HSE06 gives orthorhombic Cs₅TlTe₂S (space group Amm2) a calculated direct band gap of 2.28 eV.

PBE predicts that orthorhombic AlOF (space group Pmmn) (compare: mixture) has an equilibrium volume V_0 (GGA-PBE) of 11.65 A^3/atom and a PBE formation energy of -3.177 eV/atom.

r2SCAN+rVV10 gives hexagonal Cs₂LaIO₆ (space group P6₃mc) an average volume per atom of 18.5 A^3/atom.

PBE predicts that orthorhombic VMnB₈ (space group P2₁2₁2) has an incompressibility of 257 GPa.